DFT results

compound & symmetry & method & calculated E_gap [eV] \\
\hline
UHf₃N₄ & R-3m & HSE06 & 0.00 \\
Cu3P & P63cm & HSE06 & 0.00 \\
NaGa(SeO₄)₂ & C2/m & HSE06 & 4.77 \\
CsHgAl₂I₈ & P-3 & HSE06 & 0.70 \\
HfZr5 & P-62m & r²SCAN & 0.00 \\
HTB-iron trifluoride & - & HSE06 & 5.03 \\
KHTeO₃ & P-1 & r²SCAN & 3.78 \\
Cm₂Zr₂O₇ & Fd-3m & HSE06 & 4.08 \\
V₃Ir₂Pt & Imma & r²SCAN & 0.00 \\
Fe₁₃Co₃ & Amm2 & r²SCAN & 0.00 \\
CsLiNbF₆ & P312 & HSE06 & 2.44 \\
KTlAgBr₅ & C2/c & r2SCAN+rVV10 & 0.72 \\